DFT results

r²SCAN+SOC predicts that monoclinic TiVMo2N4 (P2/m) has a calculated band gap of 0.00 eV.
DFT (r2SCAN) gives Ti3MoC4 (R-3m) a calculated band gap of 0.00 eV.
HISS predicts that orthorhombic PtNi5Al6 (010) (Cmmm) (18.5 Å slab) has a calculated band gap of 0.00 eV.
revTPSS predicts that orthorhombic CdSnAsSb (I2_12_12_1) has a calculated band gap of 0.00 eV.
HSE06+D3(BJ) predicts that a two-dimensional crystal of trigonal Nb2CSTe (P3m1) (2-layer-thick film) has a calculated band gap of 0.00 eV.
DFT-LDA gives rhombohedral Na2TiTeO6 (11-20) (R-3) (5.4 Å slab) a calculated band gap of 2.38 eV.
HSE06+D3 gives monoclinic ZrSnS4 (Cm) a calculated band gap of 1.13 eV.
hybrid DFT (HSE06) predicts that orthorhombic Al5P2AsSb2 (Imm2) has a calculated band gap of 1.32 eV.
HSEsol predicts that a two-dimensional crystal of monoclinic CuAsF5 (C2/c) (1 monolayer) (remark: not the ground state) has a calculated band gap of 3.56 eV.
hybrid DFT (HSE06) gives orthorhombic Pd4Au5 (Immm) a calculated band gap of 0.00 eV.
DFT (r2SCAN) predicts that a two-dimensional crystal of monoclinic Zr2Se3Te (Cm) (2-layer-thick film) has a calculated band gap of 0.17 eV.
GW (G₀W₀@PBE) predicts that orthorhombic K2TlInAu4I8 (P222) (remark: doubtful: the step to a band edge, which was taken from another method's bands, may not hold here) has a calculated band gap of 3.51 eV.